First-principles data

DFT-r2SCAN predicts that a Ga atom (bonded to 4 O; 3.44 Å from the defect) at an O vacancy holding two H (charge +2; as one H on metal and a hydroxyl; the missing O was bonded to 2 Ga and 2 Zn; nearest metals Ga at 1.7 Å, Ga at 2.3 Å, Zn at 2.4 Å, Zn at 2.5 Å and Ga at 3.5 Å) in amorphous gallium-zinc oxide (2:1 Ga:Zn) (remark: not checked against measurements; a learned potential made the glass; without the cell's charged background, about 0.2 eV higher per unit of positive charge; with the core hole its sign may differ) has an initial-state Ga 1s binding-energy shift (relative to its element's mean in the defect-free film) of 0.35 eV and an initial-state Ga 1s binding-energy shift (relative to the same atom without the defect) of -0.07 eV.
DFT-r2SCAN predicts that a Ga atom (bonded to 5 O; 3.53 Å from the defect) at an O vacancy with one H 3.0 Å away (charge -1; as H on metal; the missing O was bonded to 3 Ga; the metals nearest to the vacant site are Ga at 1.0 Å, Ga at 1.8 Å, Ga at 2.5 Å, Ga at 3.0 Å and Ga at 3.2 Å) in amorphous-phase Ga2O3 (remark: not checked against measurements; a learned potential made the glass; metals trap two of the electrons; includes a lasting rearrangement of the glass; without the cell's charged background, about 0.2 eV higher per unit of positive charge; with the core hole its sign may differ) has an initial-state Ga 1s binding-energy shift (relative to its element's mean in the defect-free film) of 0.16 eV and an initial-state Ga 1s binding-energy shift (relative to the same atom without the defect) of -0.04 eV.
DFT-r2SCAN gives a Ga atom (with a share of the trapped electrons; neighbours O at 1.87, 1.93 and 1.98 Å; nearest metal Ga at 2.47 Å; 1.66 Å from the defect) at an O vacancy holding one H (charge -1; as H on metal; the missing O was bonded to 2 Ga and 2 Zn; nearest metals Ga at 1.1 Å, Ga at 1.7 Å, Zn at 2.3 Å, Zn at 2.4 Å and Zn at 3.5 Å) in amorphous gallium-zinc oxide (1:1 Ga:Zn) (remark: not checked against measurements; a learned potential made the glass; metals trap two of the electrons; without the cell's charged background, about 0.2 eV higher per unit of positive charge; with the core hole its sign may differ) an initial-state Ga 1s binding-energy shift (relative to its element's mean in the defect-free film) of 0.08 eV and an initial-state Ga 1s binding-energy shift (relative to the same atom without the defect) of -0.04 eV.
DFT-r2SCAN gives a Ga atom (bonded to 4 O; 3.80 Å from the defect) at an O vacancy holding one H (charge -1; as H on metal; the missing O was bonded to 2 Ga and 1 Zn; nearest metals Ga at 1.4 Å, Ga at 1.8 Å, Zn at 2.8 Å, Ga at 3.2 Å and Ga at 3.3 Å) in amorphous gallium-zinc oxide (5:1 Ga:Zn) (remark: not checked against measurements; a learned potential made the glass; metals trap two of the electrons; without the cell's charged background, about 0.2 eV higher per unit of positive charge; with the core hole its sign may differ) an initial-state Ga 1s binding-energy shift (relative to its element's mean in the defect-free film) of -0.24 eV and an initial-state Ga 1s binding-energy shift (relative to the same atom without the defect) of -0.19 eV.